Calculated properties

r2SCAN + T-matrix and Boltzmann transport gives Se on C's site in C [Fd-3m] (charge +1, 1 unpaired electron, no free-carrier scattering) (remark: this method missed its lab check on dopants that give free carriers; leaves out scattering by the defect's spin or reorientation; rough, as it's largely extrapolated to long waves) a lattice thermal conductivity at 300 K (1e21 defects/cm³) of 103 W/(m K).
transition-state theory with Eckart tunneling on ωB97M-V//ωB97X-D3(BJ) predicts that the gas-phase protolysis Ir(cod)Cp + HI → Ir(cod)I + CpH (cod: 1,5-cyclooctadiene) (remark: this method missed its lab check on rates) has a log10 of the reaction probability per collision (100 °C, high-pressure limit) of -15.9, a log10 of the reaction probability per collision (200 °C, high-pressure limit) of -13.6, a log10 of the reaction probability per collision (300 °C, high-pressure limit) of -12.0 and a log10 of the reaction probability per collision (400 °C, high-pressure limit) of -11.0.
rev-vdW-DF2 gives HCOO on CO-precovered Ir(111) (3.9 CO/nm²) (surface cell area 1.03 nm²) (remark: this method missed its lab check on clean surfaces) a formation energy (against H2O(g), CH4(g) and H2(g)) of 1.24 eV and a change in adsorption energy from the clean surface (positive if weaker) of 0.13 eV.
HSE06 gives a Si atom (bonded to 1 H at 1.71 Å and 3 C at 1.83 to 1.85 Å; bonded to the added H; 0.9 Å into the 4H-SiC from the interface at the Si face (0001) of 4H-SiC) at an O vacancy with added H (charge +1; 0.8 Å into the amorphous SiO2 from the interface at the Si face (0001) of 4H-SiC) in a stack of nitrided SiO2 on the polar faces of 4H-SiC (remark: one small model of the interface; a lower structure may be missing) an intrinsic-atomic-orbital (IAO) charge of Si (ground state) of 1.06 e.
TASK gives Ga_Si near the SiO2/Al0.25Ga0.75N polar-face interfaces (amorphous SiO2 on Al0.25Ga0.75N(0001) (metal polarity), interface 1, 6.0 Å into the SiO2, O coordination 4) (remark: one site in one model; one charge is only metastable; involves a charge at which the stack's own anions bond to each other; the same calculation in HSE06 missed its lab check) a transition level above valence band of Al0.25Ga0.75N (+1/0) of -0.85 eV.
r²SCAN predicts that an O atom (bonded to 1 Ga and 2 Zn; 1.79 Å from the defect) at an O vacancy holding two H (charge +2; as one H on metal and a hydroxyl; the missing O was bonded to 2 Ga and 2 Zn; nearest metals Ga at 1.9 Å, Zn at 1.9 Å, Ga at 2.4 Å, Zn at 2.5 Å and Zn at 3.3 Å) in amorphous gallium zinc oxide with an atomic Ga:Zn ratio of 2:1 (remark: such values missed their lab check; a learned potential made the glass) has a quadrupole coupling C_Q of ¹⁷O of 3.97 MHz and a field-gradient asymmetry η of 0.36.
r2SCAN+rVV10 with HSE06 band edges gives interstitial K in AlSb [F-43m] (with the pure elements as reservoirs) (remark: a lower state may be missing; not checked against measurements) a formation energy with Fermi level in mid gap of 1.34 eV and a most stable charge with Fermi level in mid gap of 1 e.
r2SCAN+rVV10 gives the etch step (*Ge)2GeBr2 + Cl(g) → (*Ge)GeBr2Cl + *Ge• (Cl• breaking the Ge-Ge back bond; once the site has reacted with 1 Br2) on Ge(111) with one Br bonded to every outermost Ge atom (1.25 nm² surface cell) (remark: not checked against measurements; an adsorbed atom starts beneath the surface; includes the strain of a crowded layer; its electronic state is in doubt; other bonds change too; without the halogen atom's spin-orbit coupling) a reaction energy (from the separated reactants to the product) of -4.76 eV.
HSE06 gives Zr on Al's site next to a vacancy of Al in wurtzite AlN [P63mc] (charge -1, spin 1/2, about C1 symmetry, nucleus: Al with 4 N at 1.86 to 1.89 Å, 1.89 Å from the atom with the most spin) a net spin on the atom (in its Voronoi cell) of 0.003 electrons, a net s spin on the atom (in its PAW sphere) of -0.003 electrons, a net p spin on the atom (in its PAW sphere) of -0.005 electrons and a net d spin on the atom (in its PAW sphere) of 0.005 electrons.
HSE06 gives V_Si near the interface of SiO2 on strain-relaxed Si0.5Ge0.5(001) (8.9 Å from interface 2 on the Si0.5Ge0.5 side, 2×Ge + 2×Si neighbours, ε_F at the Si0.5Ge0.5 VBM, vs. Si) (remark: one site in one model; not checked against measurements) a formation energy (charge +1) of 3.86 eV, a formation energy (charge 0) of 3.81 eV, a formation energy (charge -2) of 4.59 eV and a formation energy (charge -4) of 6.93 eV.
transition-state theory with Eckart tunneling on ωB97M-V//ωB97X-D3(BJ) predicts that the gas-phase protolysis RuCl4 + (CH3)2NNH2 → Ru(CH3N(CH3)NH)Cl3 + HCl (remark: this method missed its lab check on rates; in ωB97M-V at 300 °C it's limited by collisions, so only an upper bound; a ground state's spin is unsure; overstated, as the saddle lies below the reactants) has a log10 of the rate constant in cm³ molecule⁻¹ s⁻¹ (100 °C, high-pressure limit) of -9.5, a log10 of the rate constant in cm³ molecule⁻¹ s⁻¹ (200 °C, high-pressure limit) of -9.5, a log10 of the rate constant in cm³ molecule⁻¹ s⁻¹ (300 °C, high-pressure limit) of -9.6 and a log10 of the rate constant in cm³ molecule⁻¹ s⁻¹ (400 °C, high-pressure limit) of -10.1.
HSE06 gives an Al atom (bonded to 5 O at 1.75 to 1.96 Å; bonded to the added O; 2.8 Å into the amorphous Al2SiO5 from the interface at the Ga face (0001) of GaN) at a Ga dangling bond (backed by three N) with added OH (charge 0; 0.2 Å into the amorphous Al2SiO5 from the interface at the Ga face (0001) of GaN) in a stack of Al2SiO5/GaN(0001) stack (remark: one small model of the interface) an intrinsic-atomic-orbital (IAO) charge of Al (ground state) of 1.32 e.
r2SCAN+rVV10 on rev-vdW-DF2 geometries predicts that an ordered monolayer of the phosphonic acid C6H7O3P (R-PO(OH)2 → RPO3H* + ½ H2, R = phenyl) on adsorbate-free RuAl(110) (areal density 3.99 nm⁻², 2-molecule supercell) (remark: this kind of calculation missed its lab check; r2SCAN+rVV10's magnetism here may be an artefact; such changes were mostly too negative) has a change in work function on coating of -1.73 eV.
ωB97X-D3(BJ) predicts that the gas-phase protolysis Ni(CH2CHCH2)Cp + CH3CH(CH3)OH → Ni(CH3CH(CH3)O)Cp + CH3CHCH2 has an activation entropy at 298 K and 1 bar (from separated reactants, triplet path) of -158.8 J/(mol K) and a zero-point contribution to the activation enthalpy (from separated reactants, triplet path) of -12.8 kJ/mol.
HSE06 ΔSCF on r2SCAN+rVV10 geometries gives a C atom (in C2H5O; bonded to 2 H, O and C) of reacted EtOH (split into C2H5O (on Hf) and H (on O)) on bare amorphous HfO2 (coverage 0.84 per nm²) (remark: its lab check passed, but had no case like this; one small patch, and a learned potential made the glass; other products may be lower) a core-level C 1s binding energy (from the vacuum level of the adsorbate-free surface, calibrated to one measured line) of 291.67 eV.
HSE06 on r2SCAN geometries gives an In atom (bonded to 5 O; 2.87 Å from the defect) at interstitial H (charge +1; as a hydroxyl; nearest metals In at 2.6 Å, In at 2.8 Å, In at 2.9 Å, In at 2.9 Å and In at 3.1 Å) in amorphous indium zinc oxide with an atomic In:Zn ratio of 5:1 (remark: such values missed their lab check, which had only other elements; a learned potential made the glass) a quadrupole coupling C_Q of ¹¹⁵In of -272 MHz.
RPBE predicts that an ordered substitutional alloy with Se occupying 1/8 of the As sites in AsGa [F-43m, no. 216] (charge-neutral Ga8As7Se cell with F-43m symmetry, under [111] uniaxial tensile stress, remaining stresses zero) (remark: not checked against measurements; earlier instabilities weren't tested) has an ideal tensile strength (first peak of the true stress) of 7.21 GPa, an engineering tensile strain at the peak stress of 12.5 % and a change in the ideal tensile strength from the pure host's of -24.6 %.
r2SCAN+rVV10 gives the reaction O-Ni(iPr-amd)* + H2 → O-NiH* + HiPr-amd (co-reactant's ligand exchange; following O-H* + Ni(iPr-amd)2 → O-Ni(iPr-amd)* + HiPr-amd; the grafted Ni is bonded to one O and one OH of the surface; iPr-amd = N,N'-diisopropylacetamidinato) on hydroxylated (101) surface of α-cristobalite SiO2, 4.9 OH nm⁻², all single silanols (1.63 nm² surface cell) (remark: not checked against measurements; the reference surface isn't in its lowest form; the reference surface relaxed to a lower form; the surface has already gained unpaired spins) an adsorption energy before reaction (negative if bound) of -0.25 eV.
transition-state theory on r2SCAN-D4//PBE0-D3(BJ) gives the gas-phase reaction Rh(Me-amd)(C2H4)2 + H2 → RhH(C2H4)2 + HMe-amd (Me-amd: N,N'-dimethylacetamidinato) (remark: not checked against measurements; the saddle lies below the separated products; oxidative addition wasn't searched) a log10 of the rate per molecule in s⁻¹ under 100 Pa of the co-reactant (300 °C) of -2.4 and a log10 of the rate per molecule in s⁻¹ under 100 Pa of the co-reactant (400 °C) of -1.6.
HSE06 ΔSCF on r2SCAN geometries predicts that a Ga atom (neighbours O at 1.88, 1.88, 1.94, 1.96 and 2.10 Å; nearest metal Zn at 2.73 Å; 2.7 Å from the defect) at interstitial H (charge +1; as a hydroxyl; nearest metals Zn at 2.3 Å, Zn at 2.5 Å, Ga at 2.7 Å, Ga at 3.0 Å and In at 3.0 Å) in amorphous InGaZnO4 (cooled at 270 K/ps) (remark: not checked against measurements; a learned potential made the glass; without the cell's charged background, about 0.2 eV higher per unit of positive charge) has a core-level Ga 2p binding-energy shift (relative to its element's mean in the defect-free film) of 0.49 eV.
PBEsol predicts that a single W adatom on two layers of pseudomorphic Ag on W(110) (remark: the same calculation in r2SCAN+rVV10 missed its lab check on metal adatoms; the adatom is metastable, as it's lower once it enters or rearranges the surface; the added element's arrangement is assumed) has an adsorption energy from the free atom (negative if bound) of -3.066 eV.
RPBE on r2SCAN geometries predicts that Pt hopping between interstitial positions in CZr [Fm-3m, no. 225] (remark: not checked against measurements) has a migration barrier (in all three dimensions) of 2.52 eV, a solution energy at the highest saddle (against bulk Pt) of 8.14 eV, an energy of the true interstitial above the lowest form, where it takes a host atom's site of 2.18 eV and a migration barrier as a true interstitial, never resting on a host atom's site of 0.34 eV.
PBEsol with a finer k-mesh on r2SCAN+rVV10 geometries predicts that a shorted capacitor of polar (Pca21) Hf0.5Zr0.5O2 (001) between Ti-ended TiN(111) electrodes (8 cation planes thick, ordered alloy, rock-salt TiN strained to fit the film, abrupt single-domain model, polarization counted from cubic fluorite, with Mo in place of the metal of the electrode's first plane at its top interface, at the bottom electrode) (remark: the same calculation in r2SCAN+rVV10 missed its lab check; includes any change in the interface's bonding) has a change in the electron barrier on polarization switching (pointing away from the electrode minus toward it) of 0.51 eV.
RPBE predicts that Mo on the Ti site at the (131) twin boundary in C54 TiSi2 (one impurity atom per 0.73 nm², a being the shortest cell edge and c the longest) (remark: not checked against measurements) has a segregation energy from a substitutional site in bulk TiSi2 (negative if bound) (most stable site) of 0.07 eV.